monoclinic zirconia, C_O-Sr_Zr associate, charge -1, spin 1/2, on the O site with 3 Zr at a mean 2.09 Å, about C1 symmetry, nucleus: Zr with 6 O at 2.04 to 2.32 Å and 1 C at 2.27 Å, 2.27 Å from the atom with the most spin by DD-PBE0 on HSE06 geometries (remark: the isotropic part is numerically unsure by about 3 MHz; the isotropic part lacks core polarization) → isotropic ⁹¹Zr hyperfine coupling a 13.1 MHz